At the r2SCAN+rVV10 level, C19H13ClF2N2O2 [P-1] shows a nearest neighbours (H–N) of 1.03 Å, a nearest neighbours (C–H) of 1.08 Å, a nearest neighbours (C–O) of 1.23 Å, a nearest neighbours (C–N) of 1.32 Å, a nearest neighbours (C–F) of 1.34 Å and a nearest neighbours (C–C) of 1.38 Å.